Calculated properties

When RuYAsO in P4/nmm (wavelength: 633, thickness: 10) is calculated with PBEsol, from the optical spectrum, the intraband plasma frequency is 2.80 eV.
We ran r2SCAN+rVV10 on ZnHgPo2 in I-42d and found that its net magnetization is 0.00 Bohr magnetons per atom.
We ran DFT-r2SCAN on Ba3I2F4 in I4/mmm and found that its net magnetization is 0.00 Bohr magnetons per atom.
When BeO in P42/mnm is calculated with DFT-r2SCAN, the E_form is -2.96 eV/atom. Experimentally, BeO (P63mc) has a formation enthalpy of -610.9 kJ/mol (298 K).
We ran DFT-r2SCAN on ScCsS3 in P21/c and found that its E_form is -1.56 eV/atom.
When BeCsCl3 in Pm-3m is calculated with r2SCAN+rVV10, the E_form is -1.69 eV/atom.
When SnCuSc in P63mc is calculated with DFT-r2SCAN, the room-temperature resistivity is 21.2 micro-ohm cm.
When Be5Zr in P6/mmm is calculated with r2SCAN+rVV10, for the best-conducting or the mean polarisation, the lowest plasmon energy (best-conducting or mean polarization) is 18.27 eV.